Computed values

P-4m2 InAlP2 with 3.4×10²⁰ Sn atoms/cm³ occupying 3.12% of the In positions (ordered alloy, periodic array of neutral dopants, at the undoped r2SCAN lattice, no spin-orbit coupling) was studied in LAK on r2SCAN geometries (remark: not checked against measurements; its carriers are neither clearly free nor bound), where its calculated average energy of the spin-majority Sn s gap state, referenced to the valence-band maximum equals 2.22 eV, its calculated bottom of the majority-spin tin s level in the gap above the valence band edge equals 1.97 eV, its calculated top of the majority-spin-channel Sn s defect band in the gap, referenced to the VBM equals 2.34 eV, its occupation of the majority-spin Sn s level in the band gap equals 78 % and its share on Sn of the majority-spin Sn s level in the gap equals 28 %.
Within r2SCAN molecular dynamics, the recoil ejection of SiF2(OH) from the surface of rearranged form of amorphous SiO2 with OH, then modified (added HF: 4.1 per nm²) (kick along the outward normal to the group SiF2(OH) as a whole, which has 1 Si-O bond to the surface and whose Si lies 2.76 Å below the highest atom, 1.45 nm² cell at 0 K) (remark: not checked against measurements; a learned potential made the glass) is found to have an estimated final outward KE of escaped SiF2(OH) following a recoil of 15.33 eV of 0.08 eV and an estimated final outward KE of escaped SiF2(OH) following a recoil of 16.31 eV of 2.21 eV.